Calculated properties

Mg2TiAu3 (P4/mmm), (101) surface, 12.1 Å film; r2SCAN+D3(BJ)-ATM; work function 3.97 eV